| Formula | Symmetry | System | Functional | Remark | Result |
|---|---|---|---|---|---|
| Ir₄NiPd₃Ge₃Si₅ | Pm | - | PBE | - | near-Fermi-level density of states (DOS, window half-width ≈ 0.4 eV) 0.291 states/eV per atom |
| ordered Sn₀.₀₆₂₅Ge₀.₈₁₂₅Si₀.₁₂₅ | P3m1 | In-on-Ge substitution (In_Ge) (site 6 of 13), 7.69% In-doped | RPBE | - | calculated energy separation between the highest filled and lowest empty states 0.000 eV |
| (112̄0) ordered In₀.₈Ga₀.₂As₀.₄Sb₀.₆ surface | R3m | film thickness 6.8 Å | PBE | - | ionization potential (IP) 4.75 eV |
| Li₁₁Mg | P6̄m2 | Cd-on-Li substitution (Cd_Li) (site 4 of 6), 1-in-44 replacement | PBEsol | - | lattice constant a 3.073 Å; unit-cell parameter c 29.78 Å; mean dopant-site bond length (CN = 12) 3.017 Å; volume change per atom -1.326 % |
| LaB5C | P4mm | neutral La vacancy, 56-atom cell | PBE | - | near-Fermi-level density of states (DOS, window half-width ≈ 0.4 eV) 0.197 states/eV per atom |
| open-framework Si (Si24) | Cmcm | (001) surface, 6.4 Å film, hydrogen-capped | PBEsol | - | ionization potential (IP) 4.53 eV |
| In₃GaBr₃ | Pm3̄m | Sn-on-Ga substitution (Sn_Ga), 1-in-4 replacement | AM05 | doubtful: it includes the strain energy of another functional's geometry | ΔE_sub -0.65 eV |
| SnGe | Pmma | (001) surface, 12.3 Å film, hydrogen-capped | PET-OMat-S (machine-learned potential) | - | E_surf with the bulk solid and H₂ molecules as reference states 0.682 J m⁻² |